Crystal, Symmetry, Case, Method, Average electron effective mass [m₀]
C20H16Br2, P-1, at 1.5 GPa, rVV10, 1.36
MgBe4SSe4, R3m, +2% biaxial strain in the (10-10) plane, EV93, 0.44